DFT results

We ran r2SCAN+rVV10 on the reaction Si-H* + SiH2Cl2 → Si-SiH2Cl* + HCl (ligand exchange on a hydrogen-ended surface) on H-terminated Si0.5Ge0.5(100)-(2×1) with one H per dimer atom (1.22 nm² cell) (remark: not checked against measurements; one random arrangement of the alloy) and found that its adsorption energy before reaction (negative if bound) is -0.29 eV, its reaction energy (from the separated reactants to the separated products) is 0.65 eV, its reaction energy (from the separated reactants to the adsorbed products, before desorption) is 0.45 eV and its desorption energy of the gaseous product is 0.21 eV.
We ran harmonic transition-state theory on RPBE//rev-vdW-DF2 on Si3H8* → SiH3SiH2SiH2* + H* on Si-precovered Ni/Si-terminated NiSi(111) (2.6 Si/nm²) (1.16 nm² cell) (remark: the reactant is unbound in this method, so this means little) and found that its log10 of the forward rate constant in s⁻¹ (200 °C) is 3.7, its log10 of the forward rate constant in s⁻¹ (300 °C) is 5.1 and its log10 of the forward rate constant in s⁻¹ (400 °C) is 6.0.